Computed values

loss of one H atom from adsorbed Rh(CH2CHCH2)3 to the Rh(111) surface, leaving Rh(CH2CHCH2)2(CH2CHCH)* and H*, at a CH2CHCH2 precoverage of 3.2 per nm², 1.57 nm² cell by harmonic transition-state theory on optB88-vdW//rev-vdW-DF2 (remark: the same calculation in rev-vdW-DF2 missed its lab check on clean surfaces' barriers; may be too fast, as any rise to the separated fragments isn't counted) → log10 of the forward rate constant in s⁻¹ (200 °C) 2.4, log10 of the forward rate constant in s⁻¹ (300 °C) 4.2, log10 of the forward rate constant in s⁻¹ (400 °C) 5.4, log10 of the reaction probability per collision from the gas (300 °C, if the layer doesn't block it) -8.3
Ta(C2H5)Br4* + H* -> TaBr4* + C2H6* step on the Al-terminated Al3Ta(110) slab by harmonic transition-state theory on optB88-vdW//rev-vdW-DF2 (remark: the same calculation in rev-vdW-DF2 missed its lab check on barriers; a lower minimum lies just before the saddle) → log10 of the forward rate constant in s⁻¹ (200 °C, per site at unit coverages) 9.5, log10 of the forward rate constant in s⁻¹ (300 °C, per site at unit coverages) 10.1, log10 of the forward rate constant in s⁻¹ (400 °C, per site at unit coverages) 10.6
CCCCC* → CCC* + C2* on Si-terminated PtSi(011) (b < a < c) by harmonic transition-state theory on r2SCAN+rVV10//rev-vdW-DF2 (remark: the same calculation in rev-vdW-DF2 missed its lab check on barriers; a much lower path may exist) → log10 of the forward rate constant in s⁻¹ (200 °C) -18.2, log10 of the forward rate constant in s⁻¹ (300 °C) -12.8, log10 of the forward rate constant in s⁻¹ (400 °C) -9.0
SiHBr(ads) → SiH(ads) + Br(ads) on hexagonal MoSi2(10-11) (Si termination) by harmonic transition-state theory on rev-vdW-DF2 (remark: this method missed its lab check on barriers) → log10 of the forward rate constant in s⁻¹ (200 °C) 9.2, log10 of the forward rate constant in s⁻¹ (300 °C) 9.8, log10 of the forward rate constant in s⁻¹ (400 °C) 10.3
the reaction SiClCH3* → SiCH3* + Cl* on Si-terminated Mo3Si(110) by harmonic transition-state theory on rev-vdW-DF2 (remark: this method missed its lab check on barriers) → log10 of the forward rate constant in s⁻¹ (200 °C) 10.0, log10 of the forward rate constant in s⁻¹ (300 °C) 10.6, log10 of the forward rate constant in s⁻¹ (400 °C) 11.0, log10 of the backward rate constant in s⁻¹ (300 °C, per site at unit coverages) 9.9
AlF2* → AlF* + F* on W(110) by harmonic transition-state theory on RPBE//rev-vdW-DF2 → log10 of the forward rate constant in s⁻¹ (200 °C) 8.0, log10 of the forward rate constant in s⁻¹ (300 °C) 8.8, log10 of the forward rate constant in s⁻¹ (400 °C) 9.4, log10 of the backward rate constant in s⁻¹ (300 °C, per site at unit coverages) 11.0
acetylacetonate release Zn(C2H5)(acac)* → Zn(C2H5)* + acac* on ruthenium (0001), acac: acetylacetonate by harmonic transition-state theory on optB88-vdW//rev-vdW-DF2 (remark: the same calculation in rev-vdW-DF2 missed its lab check on barriers) → log10 of the forward rate constant in s⁻¹ (200 °C) 11.8, log10 of the forward rate constant in s⁻¹ (300 °C) 12.0, log10 of the forward rate constant in s⁻¹ (400 °C) 12.1, log10 of the backward rate constant in s⁻¹ (300 °C, per site at unit coverages) 9.9, log10 of the reaction probability per collision from the gas (300 °C) 0.0
splitting of Ti(C2H5)I3* into TiI3* and C2H5* on Al-terminated γ-TiAl(110) by harmonic transition-state theory on RPBE//rev-vdW-DF2 (remark: may include the slab's own magnetism) → log10 of the forward rate constant in s⁻¹ (200 °C) 9.6, log10 of the forward rate constant in s⁻¹ (300 °C) 10.3, log10 of the forward rate constant in s⁻¹ (400 °C) 10.7, log10 of the backward rate constant in s⁻¹ (300 °C, per site at unit coverages) 7.5
the reaction Ti(CH3)2Cp2* → Ti(CH3)2(Cp)* + (Cp)* on Si-terminated C54-TiSi2(111) by harmonic transition-state theory on optB88-vdW//rev-vdW-DF2 (remark: the same calculation in rev-vdW-DF2 missed its lab check on barriers; a much lower path may exist; DFT didn't follow the whole path) → log10 of the forward rate constant in s⁻¹ (200 °C) 1.8, log10 of the forward rate constant in s⁻¹ (300 °C) 3.8, log10 of the forward rate constant in s⁻¹ (400 °C) 5.2, log10 of the reaction probability per collision from the gas (300 °C) -6.9
the reaction HMe-amd* → Me-amd* + H* on Al/Rh-terminated RhAl(110), HMe-amd: N,N'-dimethylacetamidine, Me-amd: N,N'-dimethylacetamidinate by harmonic transition-state theory on rev-vdW-DF2 (remark: this method missed its lab check on barriers) → log10 of the forward rate constant in s⁻¹ (200 °C) 11.5, log10 of the forward rate constant in s⁻¹ (300 °C) 12.0, log10 of the forward rate constant in s⁻¹ (400 °C) 12.4, log10 of the backward rate constant in s⁻¹ (300 °C, per site at unit coverages) 4.8, log10 of the reaction probability per collision from the gas (300 °C) 0.0
the reaction CH3F* → CH3* + F* on Co/Si-terminated CoSi(100) by harmonic transition-state theory on rev-vdW-DF2 (remark: this method missed its lab check on barriers) → log10 of the forward rate constant in s⁻¹ (200 °C) 3.1, log10 of the forward rate constant in s⁻¹ (300 °C) 4.5, log10 of the forward rate constant in s⁻¹ (400 °C) 5.5, log10 of the backward rate constant in s⁻¹ (300 °C, per site at unit coverages) -9.9, log10 of the reaction probability per collision from the gas (300 °C) -7.5
surface reaction CH3NH_ads → CH3N_ads + H_ads on Ti5Si3(0001), Si/Ti termination by harmonic transition-state theory on r2SCAN+rVV10//rev-vdW-DF2 (remark: the same calculation in rev-vdW-DF2 missed its lab check on barriers; run without spin, with rev-vdW-DF2's change with spin added; the program warned about an electronic state) → log10 of the forward rate constant in s⁻¹ (200 °C) 10.6, log10 of the forward rate constant in s⁻¹ (300 °C) 11.0, log10 of the forward rate constant in s⁻¹ (400 °C) 11.3, log10 of the backward rate constant in s⁻¹ (300 °C, per site at unit coverages) -7.2